formula & symmetry & functional & electrical conductivity per relaxation time σ/τ of the undoped material at 300 K [×10¹⁸ per Ω m s] & electrical conductivity per relaxation time σ/τ of the undoped material at 600 K [×10¹⁸ per Ω m s] & electrical conductivity per relaxation time σ/τ of the undoped material at 900 K [×10¹⁸ per Ω m s] \\
\hline
Ba2BiO4 & P1 & HSE06+SOC & 4.8e-05 & 0.037 & 0.41 \\